wurtzite CoO(0001) with 5.7 bridging OH per nm² (a model of cobalt's native oxide) versus amorphous SiO2 with 4.1 OH per nm², initial uptake of (cyclopentadienyl)trimethoxohafnium with no inhibitor, precursor at 10 Pa by transition-state theory on HSE06-D3(BJ)//r²SCAN+rVV10 (no better than guessing on published processes) (remark: r2SCAN+rVV10 missed its lab check on sticking probabilities; first steps on ideal surfaces, not a film's selectivity; one patch of a glass that a learned potential made; the slab has a lower form; this approach missed its lab check on selectivity) → lg of the uptake rate on surface-oxidised Co relative to that on SiO₂, at 150 °C 0.0, lg of the uptake rate on surface-oxidised Co relative to that on SiO₂, at 250 °C 0.0, lg of the uptake rate on surface-oxidised Co relative to that on SiO₂, at 350 °C 0.4
reaction Ti(N(CH3)2)* → Ti* + N(CH3)2* on Si/Ti-terminated C54-TiSi2(131) (axes a < b < c) by harmonic transition-state theory on RPBE//rev-vdW-DF2 → log10 of the rate constant of the forward reaction in s⁻¹ at 200 °C 0.7, log10 of the rate constant of the forward reaction in s⁻¹ at 300 °C 2.9, log10 of the rate constant of the forward reaction in s⁻¹ at 400 °C 4.3, log10 of the reverse rate constant in s⁻¹ at 300 °C, per site at unit coverages 6.6
dehydrated amorphous SiO₂ with strained, exposed Si sites and 1.4 free OH/nm², Hf atom (bonded to 4 I, and to O of the surface) of intact adsorbed HfI4, coverage 0.69 per nm² by r²SCAN ΔSCF on r²SCAN+rVV10 geometries (remark: its lab check passed, but had no case like this; one small patch, and a learned potential made the glass; the surface is metastable, as it has a lower form; its calibration, in a metal, may not carry over; at best metastable, as a reacted form is lower; less sure for a transition metal in a compound) → Hf 4f7/2 binding energy (referenced to the vacuum level of the adsorbate-free surface, calibrated to one measured line) 22.79 eV
Al1 N1 (space group P6₃mc), Sb substituting for N at the I1 intrinsic stacking fault on (0001), charge 0 by HSE06 on r²SCAN geometries (remark: not checked against measurements) → segregation energy at the site closest to the fault plane (negative = bound) -0.343 eV
bare Mo(110) versus α-cristobalite SiO2(101) with 4.9 single silanols per nm², initial uptake of MoOCl4 with no inhibitor, precursor at 10 Pa by transition-state theory on r²SCAN+rVV10 (no better than guessing on published processes) (remark: this method missed its lab check on sticking probabilities; first steps on ideal surfaces, not a film's selectivity; the limits are for a further step that takes 1 s or no time; this approach missed its lab check on selectivity; uptake on Mo(110) may be too high; uptake on hydroxylated cristobalite may be too low) → lower limit of log10 of the uptake rate on Mo(110) over that on hydroxylated cristobalite (250 °C) 1.5, upper limit of log10 of the uptake rate on Mo(110) over that on hydroxylated cristobalite (250 °C) 2.7
unsupported 6-cation-layer Hf₀.₅Zr₀.₅O₂ (010) slab cleaved from the centrosymmetric orthorhombic Pbcn phase, indexed on a 4.9 × 5.7 × 5.2 Å cell, Hf and Zr in alternate planes, with 1 H2O taken up on each face per 26 Å² cell by PBEsol on r²SCAN+rVV10 geometries (remark: not checked against measurements; it may have no barrier to the lower form; only metastable) → E_rel w.r.t. monoclinic P21/c bulk and H₂O(g) at 0 K 290.9 meV per cation
Cu2 Lu1 (space group Imma), r2SCAN structure, axes a < b < c by DFT-HSE06 → ballistic conductance per unit area across the (001) plane 0.549 ×10¹⁵ S/m², ballistic conductance per unit area across the (100) plane 0.796 ×10¹⁵ S/m², ballistic conductance per unit area across the (010) plane 0.548 ×10¹⁵ S/m², ballistic conductance per unit area across the (110) plane 0.780 ×10¹⁵ S/m², ballistic conductance per unit area across the (101) plane 0.740 ×10¹⁵ S/m², ballistic conductance per unit area across the (011) plane 0.554 ×10¹⁵ S/m²
amorphous InGaZnO4 with 6.9 OH per nm², F atom (bonded to C; one of 6 alike) of intact adsorbed hexafluoroacetylacetone (enol), coverage 0.86 per nm² by r²SCAN ΔSCF on r²SCAN+rVV10 geometries (remark: its lab check passed, but had no case like this; one small patch, and a learned potential made the glass; the surface is metastable, as it has a lower form; at best metastable, as a reacted form is lower; a bond of the surface opens) → F 1s binding energy (referenced to the vacuum level of the adsorbate-free surface, calibrated to one measured line) 693.14 eV